Simulation summary

Compound; Symmetry; measured; Method; Incompressibility [GPa]
CsMg2Cl5; C2; -; PET-OMat-S (machine-learned potential); 5
Cd2MgS2Te; P3m1, No. 156; -; PET-OMat-S (machine-learned potential); 45
MgS5SeZn5; P3m1, No. 156; -; PET-MAD-S 1.6 (machine-learned potential); 69
Sc8Si3C3; C2; -; PBEsol; 72
Pb7SnTe8; P4/mmm; -; PET-OMat-S (machine-learned potential); 37
Cu2HgSeSiTe3; Cm, No. 8; -; PET-OMAD-S (machine-learned potential); 55
hcp Sc; -; bulk modulus 58.4 GPa (hcp, 298 K); PET-OMAD-S (machine-learned potential); 48
Pt5ScSi; P4/mmm, No. 123; -; MACE-MPA-0 (machine-learned potential); 198
BaSrAl4; Imm2; -; PET-OMat-S (machine-learned potential); 40
Mo3SnS7Te; P3m1; -; HSE06+D3(BJ); 66
GaNbZn2; P4/mmm, No. 123; -; BEEF-vdW; 121
Mo2Rh3RuSi2; I4mm, No. 107; -; PET-OMat-S (machine-learned potential); 243
Lu2Ge2O7; C2/m; -; HSE06; 142
LuGaTe3; Cmc21; -; HSE06+D3(BJ); 32
Cs2N2Se; R-3m, No. 166; -; LDA; 20
Sr2PtZn; Amm2; -; PBEsol; 38
Sn2TiO4; P-3m1; -; PBEsol; 78
TiNiSi; P63mc; -; PBEsol; 175
Au2BaGa2Sc; P-3m1, No. 164; -; PET-OMAD-S (machine-learned potential); 68
BiLaRb2S4; P2/m, No. 10; -; SevenNet-l3i5 (machine-learned potential); 37
BaRh3B2; P6/mmm; -; PBEsol; 195
Co2In3Mn; Cmmm, No. 65; -; SevenNet-l3i5 (machine-learned potential); 85
SSe5Sn2Ti; P3m1, No. 156; -; rVV10; 36
Pb3Zn2SeSTe3; Cm; -; MACE-MPA-0 (machine-learned potential); 17